Computed values

crystal; space group; functional; result
AgBiCu2F8; I422; HSE06; "calculated minimum direct energy gap 3.95 eV; calculated band gap with SOC 3.70 eV"
SrCaO2; P4/mmm; HSE06; "calculated minimum direct energy gap 4.94 eV; calculated band gap with SOC 4.91 eV"
C4H8O8V; Aea2; HSE06; calculated minimum direct energy gap 4.46 eV
CuAs4S3Cl; Pbcm; HSE06; "calculated minimum direct energy gap 2.33 eV; calculated band gap with SOC 2.33 eV"
Cs3ScU2Te6; C2/m; HSE06; calculated minimum direct energy gap 1.19 eV
RbK2AgO2; Pnnm; HSE06; "calculated minimum direct energy gap 3.13 eV; calculated band gap with SOC 3.00 eV"
BaSr2Y2Cu2PtO10; Cm; HSE06; "calculated minimum direct energy gap 3.68 eV; calculated band gap with SOC 3.50 eV"
Ag2MgF4; Cmmm; HSE06; "calculated minimum direct energy gap 3.45 eV; calculated band gap with SOC 3.14 eV"
CuPdSbSe3; P212121; HSE06; "calculated minimum direct energy gap 1.10 eV; calculated band gap with SOC 1.02 eV; calculated lowest direct energy gap with spin–orbit effects 1.04 eV"
Cs2VCl4; I4/mmm; r2SCAN+U+rVV10; calculated minimum direct energy gap 2.97 eV
AgVOF4; P21/c; HSE06; "calculated minimum direct energy gap 3.29 eV; calculated band gap with SOC 3.23 eV"
NaMoO3F; P21/m; HSE06; "calculated minimum direct energy gap 4.82 eV; calculated band gap with SOC 4.76 eV"
K4VF6; R-3c; HSE06; calculated minimum direct energy gap 3.21 eV
RaNiAtO6; C2; HSE06; "calculated minimum direct energy gap 2.12 eV; calculated band gap with SOC 2.11 eV"
V2F7; C2/c; HSE06; calculated minimum direct energy gap 3.04 eV
C7H10O4S2; Cc; HSE06; "calculated minimum direct energy gap 4.39 eV; calculated band gap with SOC 4.36 eV"